Simulation summary

| formula | symmetry | method | result |
|---|---|---|---|
| LaAu4Al8Si | I4/mmm | r2SCAN | interband contribution to ε2 at 3 eV 16; interband contribution to ε2 at 5 eV 7.3 |
| Ra3Fe2O8 | R-3m | r²SCAN+U | heat of formation -2.01 eV/atom |
| NbFe2B | Cmcm | r2SCAN | main component Vzz of the EFG tensor at B 0.07 ×10²¹ V/m²; EFG asymmetry parameter η at the B site 0.71; magnitude of CQ(B) 0.067 MHz; highest NQR transition frequency for B 0.036 MHz |
| La2RhIr3Ga4 | P-4m2 | r2SCAN | real permittivity ε′ at 633 nm 2.0; imaginary part of the relative permittivity at 633 nm 20 |
| Rh2Pd5Pt5 | C2/m | r2SCAN | heat of formation -0.01 eV/atom |
| NaSnVO5 | C2/c | r2SCAN | m*_DOS (electrons) 1.3 mₑ; Nc at 300 K 3.6e+19 cm^-3; ΔE to next CB 0.75 eV; hole effective mass 6.4 mₑ; hole DOS effective mass 7.5 mₑ; effective DOS Nv (T = 300 K) 5.1e+20 cm^-3 |
| Sr3Lu2O6 | I4/mmm | r2SCAN | r2SCAN gap without SOC 3.13 eV |
| Y2RhAgC | P4/mmm | r2SCAN | mean Y Bader volume 15.6 Å³; mean Rh Bader volume 23.4 Å³; mean Ag Bader volume 29.2 Å³; mean C Bader volume 12.7 Å³ |